First-principles data

Task: estimate the rev-vdW-DF2//r2SCAN+rVV10 result for the reaction SiH4 → SiH3* + H* (dissociative adsorption) on clean Al(111) (1.10 nm² supercell) (remark: not checked against measurements).
Answer: E_ads of the unreacted molecule (negative = bound) -0.20 eV and energy change on going from the separated reactants to the product 0.11 eV

Q: What does RPBE//r2SCAN+rVV10 give for the reaction BH3(g) + H* → BH2* + H2(g) (exchange with a surface group; the two bonds swap partners) at a surface Si atom at a step's edge on H/Si(001)-(2×1) with unrebonded SB-type steps (4.73 nm² supercell) (remark: not checked against measurements; a higher saddle may lie on the way; the saddle covers only a later part of the step; the saddle covers only part of the step)?
A: The Eb,rev referenced to the adsorbed products is 0.34 eV.

Q: What does HSE06 on r2SCAN geometries give for the Al primary knock-on atom (PKA) in aluminum antimonide (F-43m) (PKA bonded to 4 Sb, 144-atom supercell, T = 0 K, recoil about 3° off [100] and 53° from the direction to a bonded neighbor, impact parameter 2.0 Å with the Sb atom 4.7 Å ahead, single trajectory at a PKA energy of 14.3 eV) (remark: not checked against measurements)?
A: The trajectory maximum of E_pot − E_pot(perfect crystal) is 12.07 eV.

Q: What does PBEsol + non-self-consistent spin-orbit coupling on rescaled r2SCAN geometries give for an isolated 1.28 nm thick (0001) slab of tungsten carbide (P-6m2) (9-atomic-layer slab, W termination on both surfaces, ordered F overlayer adsorbed on the upper one at a coverage of 6.8 atoms/nm², 300 K, current ∥ [1-100]) (remark: not checked against measurements)?
A: The width-normalized ballistic conductance at ΔEF = -0.2 eV is 6.04 G₀/nm, the width-normalized ballistic conductance at ΔEF = -0.1 eV is 6.27 G₀/nm, the width-normalized ballistic conductance at ΔEF = +0.1 eV is 6.46 G₀/nm and the width-normalized ballistic conductance at ΔEF = +0.2 eV is 6.50 G₀/nm.

Task: estimate the rev-vdW-DF2//r2SCAN+rVV10 result for Mo(CO)6/Si0.5Ge0.5(100)-p(2×2), bare surface, buckled dimers (molecularly adsorbed at 0.82 per nm²) (remark: the same calculation in r2SCAN+rVV10 missed its lab check; one random arrangement of the alloy; at best metastable, as a reacted form is lower in r2SCAN+rVV10).
Answer: adsorption energy (negative if bound) -0.43 eV

Task: estimate the r2SCAN ΔSCF on r2SCAN+rVV10 geometries result for an N atom (bonded to 2 C and Hf) of intact adsorbed Hf(NMe2)4 on AlN(0001) with 0.75 ML OH and 0.25 ML H2O together capping every top Al atom (surface concentration Γ = 1.00 nm⁻²) (remark: its lab check passed, but had no case like this; the slab has an unscreened polarization field; the surface is metastable, as it has a lower form; the slab's own field lowers the top's lines by roughly 0.55 eV against the substrate's; at best metastable, as a reacted form is lower).
Answer: binding energy Eb of the nitrogen 1s level with respect to the vacuum level of the surface without adsorbates (calibrated to one measured line) 402.06 eV, XPS chemical shift of N 1s from the substrate component 0.27 eV and N 1s initial-state shift vs. the substrate line -0.31 eV

Task: estimate the HSE06 on r2SCAN geometries result for an H atom (neighbours Ga at 1.79 Å (which has 5 O), In at 1.97 Å (5 O); nearest O at 2.45 and 2.56 Å) at an O vacancy with one H 3.7 Å away (charge 0; as H on metal; the missing O was bonded to 2 In and 1 Ga; the metals nearest to the vacant site are In at 2.0 Å, Zn at 2.2 Å, Zn at 2.6 Å, Zn at 2.7 Å and Ga at 2.9 Å) in amorphous phase of InGaZnO4 (270 K/ps quench) (remark: not checked against measurements; a learned potential made the glass; it may ionize in a larger cell).
Answer: ¹H isotropic hyperfine parameter a 26.6 MHz, ¹H A-tensor principal value (smallest by absolute value) 24.7 MHz, principal ¹H hyperfine coupling constant of intermediate magnitude 25.8 MHz and strongest principal hyperfine coupling to the hydrogen-1 nucleus 29.2 MHz

Task: estimate the r2SCAN result for Si dangling bond back-bonded to one Ge, one O and one Si near the interface of HfO2/SiO2 on Si0.5Ge0.5(001) pseudomorphically strained to Si (0.4 Å into the Si0.5Ge0.5 from interface 4, the lower (001) face of Si0.5Ge0.5 against SiO2, total charge 0, reaction: Si-H + H′2 → Si-H′ + HH′) (remark: one path at one site in one model; the same calculation in HSE06 missed its lab check).
Answer: initial-state energy EIS referenced to the isolated neutral passivated dangling bond and H2(g) -0.17 eV and transition-state energy relative to the isolated neutral passivated site and gas-phase H2 2.15 eV

Task: estimate the r2SCAN on HSE06 geometries result for In on P's site in zinc-blende InP (F-43m) (charge -1, spin 1/2, about Cs symmetry, nucleus: P with 4 In at 2.54 to 2.61 Å, 4.14 Å from the atom with the most spin, mean of 2 alike) (remark: the isotropic part lacks core polarization).
Answer: isotropic ³¹P hyperfine coupling constant 81.3 MHz and ³¹P anisotropic hyperfine coupling constant b (A∥ = a + 2b) 15.2 MHz

Task: estimate the TASK result for Fe on Ga's site with added H near the interface of Si3N4 on the polar faces of GaN (in the GaN, 3.2 Å away from interface 1 with Si3N4, gallium face (0001)) (remark: one site in one model; shallow levels aren't counted; its depth differs with its charge).
Answer: stable defect charge at EF − EV = 0, with EV that of GaN 1 e and equilibrium charge state with EF at the conduction band edge of GaN 0.00 e

Q: What does CCSD(T)//ωB97X-D3(BJ) give for the exchange reaction Ta(CH3)3Cl2(g) + SiCl(CH3)3(g) → Ta(CH3)2Cl3(g) + Si(CH3)4(g) (remark: not checked against measurements)?
A: The H(products) − H(reactants) at 298 K is -42.9 kJ mol⁻¹.

Task: estimate the HSE06 result for a Ga vacancy near the interface of pseudomorphic Al0.5Ga0.5N on GaN(0001) (6.2 Å into the GaN from interface 1, the Ga face, (0001), of GaN against Al0.5Ga0.5N, at a site bonded to 4 N) (remark: one site in one model; the defect moves or rebonds away from this site; this method missed its lab check).
Answer: Hubbard U of the defect level, U_eff, with q = +3 as the middle charge state 0.75 eV